DFT results

1. BaLaO6I in P312, #149: SevenNet-0 (machine-learned potential) bulk modulus 66 GPa
2. Bi3O4Br in P4/mmm: vdW-DF3-opt2 bulk modulus 67 GPa
3. RuIn3 in P42/mnm: r2SCAN meta-GGA bulk modulus 94 GPa
4. Pd4Au2Ag3 in C2/m, #12: PET-OMat-S (machine-learned potential) bulk modulus 129 GPa
5. SrMnTeO6 in P312, #149: HSE06 hybrid DFT bulk modulus 110 GPa
6. Y2ScTiO6 in R-3: SevenNet-l3i5+D3(BJ) (machine-learned potential) bulk modulus 123 GPa
7. Tl3BiTe4 in I4/mmm, #139: PET-MAD-S 1.6 (machine-learned potential) bulk modulus 36 GPa
8. indium antimonide in R-3m, #166: vdW-DF-C09 bulk modulus 56 GPa [measured: InSb (zincblende, F-43m): bulk modulus 47 GPa]
9. Zn3STe2 in P3m1: DFT (PBEsol) bulk modulus 56 GPa
10. Ti3Rh6SnPb2 in Immm, #71: MACE-MPA-0 (machine-learned potential) bulk modulus 174 GPa
11. TaWCSi in R3m: MACE-MPA-0 (machine-learned potential) bulk modulus 167 GPa
12. TiGeO4 in I-4: DFT (PBEsol) bulk modulus 10 GPa
13. zirconium monoboride in Pnma, #62, in the TiB lattice: r2SCAN meta-GGA bulk modulus 366 GPa
14. Cs4CrSnBr12 in R-3m, #166: MACE-MPA-0 (machine-learned potential) bulk modulus 8 GPa
15. ordered MgSn0.5Si0.5N2 in I-4, #82: DFT (PBEsol) bulk modulus 152 GPa
16. La6Sb3PSe2 in C2/m, #12: DFT (PBEsol) bulk modulus 66 GPa